Simulation summary

At the TASK level, AsSeF [P6_3mc] shows a conduction-band effective mass of 0.23 m0.

According to HSE06 hybrid DFT, MgBeMn2Te4 [Cm] has a computed band-gap energy of 2.52 eV.